Crystal	Symmetry	System	Theory	Remark	Result
H-covered Si(001)-2×1	-	band of the twist of SiH2 bonded to two Si (2 modes per cell) at the reacting site before the step H* + H* → H2(g) (with one atom from each of two neighbouring top atoms that aren't dimerised (SiH-H and SiH-H); each site atom also has an outer H), 2.4 nm² cell	r²SCAN+rVV10	-	harmonic freq. (intensity-weighted avg.) 606 cm⁻¹; ω_harm (D in place of H) 429 cm⁻¹
amorphous SiO2 with 4.1 OH per nm²	-	band of the antisymmetric deformation of CH3 bonded to N (the lower in wavenumber of 2 such; 2 modes per cell) at the reacting site after the step O-H* + O-Hf(NEtMe)3* → (O)2Hf(NEtMe)2* + HNEtMe (earlier: Hf(NEtMe)4 binds at O-H and loses NEtMe as HNEtMe), 1.5 nm² cell	rev-vdW-DF2	such values missed their lab check in r2SCAN+rVV10; one small patch, and a learned potential made the glass; the product may have lower forms	harmonic freq. (intensity-weighted avg.) 1414 cm⁻¹
sapphire (aluminium oxide)	-	carbon at the aluminum position adjacent to carbon at the aluminum position, charge +2, Ci symmetry, local vibrational mode: the 3rd highest of 6, shared by the defect's C and C	HSE06 at r²SCAN's lattice	its lab check passed, but had no case like this	ν_harm 1375 cm⁻¹
2H-tungsten(IV) selenide	P6₃/mmc, No. 194	oxygen at the selenium position, 2H polytype, at the measured lattice, charge 0, C3v symmetry, local vibrational mode: the 3rd highest of 3, mostly of atoms other than the defect's O, in a phonon gap	RPBE	its lab check passed, but had no case like this	ν_harm 152 cm⁻¹
hydroxylated m-HfO₂(001) with 7.6 bridging OH/nm²	-	band of the Hf-Cl stretch of Cl bonded to two Hf (mixed with the skeletal bend at Hf bonded to Cl and six O; one mode per cell) at the reacting site after the step O-H* + HfCl4 → O-HfCl3* + HCl, lateral cell size 1.1 nm²	r²SCAN+rVV10	such values missed their lab check in r2SCAN+rVV10; the product may have lower forms; less sure, as it couples to atoms that were held	ν̃_harm 322 cm⁻¹; ω_harm (D in place of H) 326 cm⁻¹
β-Si₃N₄(0001) with 6.0 NH₂/nm² and 6.0 NH/nm²	-	band of the scissor of NH2 bonded to Si (2 modes per cell) at the reacting site before the step N-H* + SiH3(NiPr2) → N-SiH3* + HNiPr2, lateral cell size 1.5 nm²	rev-vdW-DF2	such values missed their lab check in r2SCAN+rVV10	harmonic freq. (intensity-weighted avg.) 1479 cm⁻¹
4H-carborundum	P6₃mc, No. 186	carbon self-interstitial, 4H polytype, charge -2, C1 symmetry, local vibrational mode: the highest of 2, an asymmetric C-C-Si stretch	PBEsol at r²SCAN's lattice	-	ν_harm 1328 cm⁻¹
zinc-blende Si₀.₅Ge₀.₅	-	interstitial hydrogen atom adjacent to phosphorus at the germanium position, an ordered alloy, charge 0, C3v symmetry, local vibrational mode: the 3rd highest of 4, 2-fold degenerate	r2SCAN	-	ν_harm 436 cm⁻¹; harmonic frequency calculated in the 64-atom host supercell with one k-point 442 cm⁻¹
clean (0001) surface of ruthenium	-	band of the bend of CH bonded to two C and Ru (mixed with the C-C stretch of CH bonded to two C and Ru; the 2nd highest in wavenumber of 7 such; one mode per cell) at the reacting site after the step aniline → NHPh* + H* (aniline dissociates at a bond to H), lateral cell size 1.0 nm²	rev-vdW-DF2	such values missed their lab check in r2SCAN+rVV10; the product may have lower forms	ν̃_harm 1341 cm⁻¹
Ge(100)-(2×1) surface made up of H–Ge–Ge–OH dimers with all OH groups on one side of the row	-	band of the skeletal bend at Mo bonded to Cl and three O (the higher in wavenumber of 2 such; one mode per cell) at the reacting site after the step O-H* + MoO2Cl2 → O-MoO2Cl* + HCl, lateral cell size 1.3 nm²	r²SCAN+rVV10	the product may have lower forms	ν̃_harm 364 cm⁻¹; ω_harm (D in place of H) 363 cm⁻¹